Simulation summary

crystal, case, method, remark, result
"freestanding (111)-oriented ZrO₂ thin film 5 cation layers thick, cut from the ferroelectric orthorhombic Pca2_1 phase", "[001] polar axis, oxygen replaced with nitrogen on the positive face and with fluorine on the negative, 1 per face per 46 Å² cell", r2SCAN+rVV10, not checked against measurements, mean cation–anion bond length in cation layer 1 (numbered from the positively polarized face) 2.122 Å; mean cation–anion bond length in cation layer 2 (numbered from the positively polarized face) 2.158 Å; mean cation–anion bond length in cation layer 3 (numbered from the positively polarized face) 2.146 Å; mean cation–anion bond length in cation layer 4 (numbered from the positively polarized face) 2.146 Å; mean cation–anion bond length in cation layer 5 (numbered from the positively polarized face) 2.120 Å
"freestanding (011)-oriented HfO₂ thin film 6 cation layers thick, cut from the ferroelectric orthorhombic Pca2_1 phase", "polar c axis, 1 O²⁻ moved from the negative face to the positive face per 1×2 surface supercell of 74 Å²", r2SCAN+rVV10, not checked against measurements, mean cation–anion bond length in cation layer 1 (numbered from the positively polarized face) 2.060 Å; mean cation–anion bond length in cation layer 2 (numbered from the positively polarized face) 2.136 Å; mean cation–anion bond length in cation layer 3 (numbered from the positively polarized face) 2.147 Å; mean cation–anion bond length in cation layer 4 (numbered from the positively polarized face) 2.144 Å; mean cation–anion bond length in cation layer 5 (numbered from the positively polarized face) 2.130 Å; mean cation–anion bond length in cation layer 6 (numbered from the positively polarized face) 2.059 Å
"freestanding (101)-oriented Hf₀.₅Zr₀.₅O₂ thin film 8 cation layers thick, cut from the ferroelectric orthorhombic Pca2_1 phase", "1 OH⁻ attached to the positive polar surface and 1 H⁺ to the negative one per 74 Å², 1×2 in-plane supercell, polar c axis, Hf planes alternating with Zr planes", r2SCAN+rVV10, not checked against measurements, mean cation–anion bond length in cation layer 1 (numbered from the positively polarized face) 2.069 Å; mean cation–anion bond length in cation layer 2 (numbered from the positively polarized face) 2.132 Å; mean cation–anion bond length in cation layer 3 (numbered from the positively polarized face) 2.136 Å; mean cation–anion bond length in cation layer 4 (numbered from the positively polarized face) 2.136 Å; mean cation–anion bond length in cation layer 5 (numbered from the positively polarized face) 2.135 Å; mean cation–anion bond length in cation layer 6 (numbered from the positively polarized face) 2.139 Å